1. IrUSi₃(100) surface (I4mm), d_slab = 4.1 Å: PBEsol magnetic moment per atom 0.4 μ_B/atom
2. NiPd₄, thin film exposing the (001) face, ~9 Å thick ({100} of the parent cubic lattice): r²SCAN magnetic moment per atom 0.4 μ_B/atom
3. Ni₃Co₃Fe(101̄0) surface (P6₃/m), d_slab = 11.3 Å: r²SCAN magnetic moment per atom 1.5 μ_B/atom
4. VMnSb₂O₈(010) surface (Cmmm), d_slab = 9.8 Å: r²SCAN magnetic moment per atom 0.5 μ_B/atom
5. Ni₄Co₄FeMn (Pmm2): HSE06 (remark: doubtful: it relaxed to a cell whose proportions differ from the given one's by over 8%) magnetic moment per atom 1.8 μ_B/atom
6. L12 PdCo₃: PBEsol magnetic moment per atom 1.4 μ_B/atom
7. NpSe₃ (P2₁/m), two-dimensional (2D) nanosheet, 2-layer-thick film: rVV10+SOC magnetic moment per atom 0.7 μ_B/atom
8. InCeLaGe₂ (Cmmm): LDA magnetic moment per atom 0.1 μ_B/atom
9. Al₃Ir₂Mn(110) surface (P4/mmm), d_slab = 8.3 Å: mBEEF magnetic moment per atom 0.6 μ_B/atom
10. TlMoOI₄ (C2), two-dimensional (2D) nanosheet, 1-layer-thick film: TASK (remark: not the ground state) magnetic moment per atom 0.1 μ_B/atom
11. Fe3Ga (I4/mmm): r²SCAN (remark: doubtful: it relaxed to a cell whose proportions differ from the given one's by over 8%) magnetic moment per atom 1.9 μ_B/atom
12. CoRu₃Mo₂ (Cm): r²SCAN magnetic moment per atom 0.3 μ_B/atom
13. FeTa(110) surface (Pm3̄m), d_slab = 8.6 Å: PBEsol magnetic moment per atom 0.1 μ_B/atom
14. Ni₄Rh(110) surface (I4/mmm), d_slab = 7.2 Å: PBEsol magnetic moment per atom 0.7 μ_B/atom
15. Pt₂CoZr(100) surface (I4/mmm), d_slab = 5.8 Å: r2SCAN+rVV10 magnetic moment per atom 0.4 μ_B/atom
16. U₂O₂Te(101) surface (I4/mmm), d_slab = 3.7 Å: r²SCAN magnetic moment per atom 1.2 μ_B/atom
17. Heusler GaCo₂Nb(110) surface, d_slab = 4.2 Å: BEEF-vdW magnetic moment per atom 0.0 μ_B/atom
18. Bi₂MnMgS₄Cl₂(010) surface (C2/m), d_slab = 5.7 Å: PBEsol (remark: not the ground state) magnetic moment per atom 0.4 μ_B/atom
19. GaNi₃Pt₄(100) surface (I4/mmm), d_slab = 3.8 Å: HSE12s (remark: doubtful: the cells may be in different spin or electronic states, so their differences needn't come from the stated change) magnetic moment per atom 0.6 μ_B/atom
20. BiMnCuSe₃(010) surface (P2₁/m), d_slab = 7.9 Å: PBEsol (remark: not the ground state) magnetic moment per atom 0.8 μ_B/atom
21. VHfSe₃Te (Cm), two-dimensional (2D) nanosheet, 1-layer-thick film: HSE06+D3(BJ) magnetic moment per atom 0.3 μ_B/atom
22. TiMn2Ga5 (I4/mmm), (100) surface, 9.5 Å film: PBEsol magnetic moment per atom 0.7 μ_B/atom
23. AlMn₂Si, thin film exposing the (100) face, around 8 Å in thickness, indices relative to the ordered structure's axes: r²SCAN magnetic moment per atom 1.4 μ_B/atom
24. Ni₅Si(010) surface (Cmmm), d_slab = 15.3 Å: HSE06 magnetic moment per atom 0.5 μ_B/atom
25. GdVO₄ (gadolinium vanadate), thin film exposing the (100) face, ~7 Å thick, outermost O replaced by S: EV93 magnetic moment per atom 1.2 μ_B/atom
26. CoPd2 (I4/mmm), (001) surface, 11.1 Å film: SOGGA magnetic moment per atom 0.9 μ_B/atom
27. LiUN2 (I41/amd): LDA magnetic moment per atom 0.2 μ_B/atom
28. Mn₂NbZr(110) surface (P4/mmm), d_slab = 4.3 Å: LDA magnetic moment per atom 0.7 μ_B/atom
29. Ni₄Pd(110) surface (I4/mmm), d_slab = 9.0 Å: PBEsol magnetic moment per atom 0.6 μ_B/atom
30. MnAl (manganese aluminum) (I4₁/amd), (101) slab, d_slab = 13.2 Å: AM05 magnetic moment per atom 1.4 μ_B/atom
31. Mn3Ni (P63/mmc), (0001) surface, 5.9 Å film: PBEsol (remark: doubtful) magnetic moment per atom 0.3 μ_B/atom
32. Pd₄NiCu₂ (C2/m): PBEsol magnetic moment per atom 0.2 μ_B/atom